DFT results

Formula & Symmetry & System & Method & Remark & Result \\
\hline
GdMn4Al8 & I4/mmm & (110) surface, ending in 2 Al over 2 Al and 2 Mn and, on the other side, ending in GdMn2 over 2 Al & DFT (r2SCAN) & - & averaged surface energy E$_{surf}$ 1.71 J m⁻²; directionally averaged mean tensile surface stress f 0.6 N/m \\
(103)-oriented Ag$_{2}$BeGeSe$_{4}$ surface & #82 & Se-terminated, with Ge beneath and, on the other side, Ag-terminated, with Se and Ag beneath & DFT (r2SCAN) & - & averaged surface energy E$_{surf}$ 0.45 J m⁻²; directionally averaged mean tensile surface stress f 0.5 N/m \\
monoclinic hafnium(IV) oxide & P2$_1$/c & N-Sr pair (N$_\text{O}$–Sr$_\text{Hf}$) & PBE0 & N_O–Sr_Hf(0) has rearranged away from the named sites; the host may rearrange around N_O–Sr_Hf(0) & binding energy (energy released on pairing) for N$_\text{O}^{2+}$ + Sr$_\text{Hf}^{2-}$ -> (N$_\text{O}$-Sr$_\text{Hf}$)$^{0}$ 1.59 eV \\
hexagonal diyttrium dioxide sulfide & P-3m1 & (01-11)-oriented surface, top layer O, then Y & DFT (r2SCAN) & - & height of occupied surface states above the valence-band maximum (VBM) 0.22 eV; average surface stress (f$_{xx}$ + f$_{yy}$)/2 (positive in tension) 1.8 N/m \\